monolayer H-MoTe2 on a polar α-In2Se3-type Ga2Te3 monolayer, 2×2 on √3×√3 cells, rotated by 30°, the polar layer strained to fit, the polar layer's dipole towards H-MoTe2, which lies on its fourfold side
functional: r²SCAN+rVV10
remark: not checked against measurements
layer-layer binding energy: 14.70 meV/Å²
d_int (distance between the layers' facing atomic planes): 3.870 Å
electrostatic potential jump across the slab, top minus bottom vacuum: 0.827 V
electron transfer from the polar layer to H-MoTe2: 1.04 ×10¹² cm⁻²

a 6-layer stack of WS2 in AbA BcB CaC BcB CaC AbA stacking, sites lettered from the bottom, anions in capitals
functional: rev-vdW-DF2
remark: not checked against measurements; this method probably binds layers somewhat too strongly
interlayer binding energy per interface: 22.58 meV/Å²

an antiparallel bilayer of CdCl2 on SnSe2 sliding from AbC AcB to AbC BaC stacking, sites lettered from the bottom, anions in capitals, strained to a common lattice
functional: rev-vdW-DF2
remark: not checked against measurements; sensitive to the choice of valence shells
interlayer binding energy in AbC AcB stacking: 13.41 meV/Å²
interlayer sliding energy barrier Eb from AbC AcB stacking order: 13.50 meV per unit cell
Eb per area for sliding from AbC AcB stacking order: 1.059 meV/Å²
interlayer sliding energy barrier Eb from AbC BaC stacking order: 13.11 meV per unit cell
τ_max for interlayer sliding out of AbC AcB stacking: 236 MPa

bilayer of GaSe-type GaInS2 (S-Ga-In-S from the bottom) on SnSe2 sliding from AbC AbbA to AbC BccB stacking, sites lettered from the bottom, anions in capitals, strained to a common lattice
functional: optB86b-vdW
remark: not checked against measurements; sensitive to the choice of valence shells
interlayer binding energy (in AbC AbbA stacking): 19.62 meV/Å²
interlayer sliding barrier for sliding away from AbC AbbA stacking: 20.43 meV per unit cell
area-normalized sliding barrier for sliding away from AbC AbbA stacking: 1.656 meV/Å²
E_barrier for interlayer sliding out of AbC BccB stacking: 13.29 meV per unit cell
peak interlayer shear stress (out of AbC AbbA stacking): 362 MPa

a stack of MoSe2, MoSe2 and WSe2 (bottom to top) in AbA BcB AbA stacking, sites lettered from the bottom, anions in capitals, strained to a common lattice
functional: optB86b-vdW
remark: not checked against measurements; sensitive to the choice of valence shells
interlayer binding energy per interface: 24.95 meV/Å²

stack of α-In2Se3-type In2S3 (fourfold side up), α-In2Se3-type In2S3 (fourfold side down) and α-In2Se3-type In2S3 (fourfold side up) (bottom to top) in AcBbA BcCaB CbAaC stacking, sites lettered from the bottom, anions in capitals
functional: optB86b-vdW
remark: not checked against measurements; this method probably binds layers somewhat too strongly
interlayer binding energy per interface: 19.42 meV/Å²

5-layer stack of InSe in AbbA CaaC BccB CaaC AbbA stacking, sites lettered from the bottom, anions in capitals
functional: optB86b-vdW
remark: not checked against measurements; sensitive to the choice of valence shells
interlayer binding energy per interface: 18.83 meV/Å²

bilayer of BiTeCl (Te-Bi-Cl from the bottom) on BiTeCl (Cl-Bi-Te from the bottom) sliding from AcB CaB to AcB AbC stacking, sites lettered from the bottom, anions in capitals
functional: optB86b-vdW
remark: not checked against measurements; sensitive to the choice of valence shells
layer-layer binding energy: 19.25 meV/Å²
interlayer sliding barrier: 25.06 meV per unit cell
E_barrier/A for interlayer sliding: 1.613 meV/Å²
τ_max for interlayer sliding: 337 MPa